Computed values

r2SCAN with spin-orbit coupling, ΔSCF scaled to measurement run on In5La5O24Sr4Ta2 in P1 finished: Bi³⁺ A-band absorption energy = 3.83 eV
r2SCAN with spin-orbit coupling, ΔSCF scaled to measurement run on LiLa2YTa2O8F4 in P-1 finished: Bi³⁺ A-band absorption energy = 4.84 eV
r2SCAN with spin-orbit coupling, ΔSCF scaled to measurement run on KO2Sc in P63/mmc finished: Bi³⁺ A-band absorption energy = 3.40 eV